Simulation summary

## gaseous MoCl2(NH2), name: amidodichloromolybdenum
ωB97M-V//ωB97X-D3(BJ) results
Mo 4d character of the excess-electron orbital in the relaxed anion: 65 %
N 2p character of the excess-electron orbital in the relaxed anion: 28 %
contribution from outside the free atoms' occupied shells to the extra electron's orbital in the optimised anion: 5 %
root-mean-square orbital radius r_rms of the excess electron (relaxed anion): 1.6 Å

## gaseous MoFCl, name: chlorofluoromolybdenum
ωB97M-V//ωB97X-D3(BJ) results
Mo 4d character of the excess-electron orbital in the relaxed anion: 80 %
Cl 3p character of the excess-electron orbital in the relaxed anion: 10 %
F 2p character of the excess-electron orbital in the relaxed anion: 8 %
root-mean-square orbital radius r_rms of the excess electron (relaxed anion): 1.4 Å